First-principles data

According to r²SCAN, Ga4Pt5Ba2 (space group Fmmm, no. 69) has a CIE L* of 80, a CIELAB a* (+ red, − green) of -1, a CIELAB b* of 12 and a C*_ab of 12.
According to r²SCAN, InRh5Sc2Ge2 (space group P4/mbm, no. 127) has a CIE L* of 78, a CIELAB a* (+ red, − green) of 2, a CIELAB b* of 6 and a C*_ab of 7.
At the r²SCAN level, Sn3Zn2La2 (space group Cmcm, no. 63) shows a CIE L* of 80, a CIELAB a* (+ red, − green) of 0.00, a CIELAB b* of 1 and a C*_ab of 1.
According to r²SCAN, Al5Pd3La2 (space group Ibam, no. 72) has a CIE L* of 75, a CIELAB a* (+ red, − green) of 3, a CIELAB b* of 0.00 and a C*_ab of 3.
At the r²SCAN level, Al5PdRu4 (space group P4/mmm, no. 123) shows a CIE L* of 67, a CIELAB a* (+ red, − green) of 8, a CIELAB b* of -4 and a C*_ab of 9.
According to r²SCAN, ScZr2Ge2 (space group P4/mbm) has a CIE L* of 75, a CIELAB a* (+ red, − green) of -1, a CIELAB b* of 2 and a C*_ab of 2.
At the r²SCAN level, BiAuPd4 (space group C2/m, no. 12) shows a CIE L* of 82, a CIELAB a* (+ red, − green) of 1, a CIELAB b* of 6 and a C*_ab of 6.
According to r²SCAN, La5Si3O (space group P63/mcm, no. 193) has a CIE L* of 72, a CIELAB a* (+ red, − green) of -4, a CIELAB b* of -3 and a C*_ab of 5.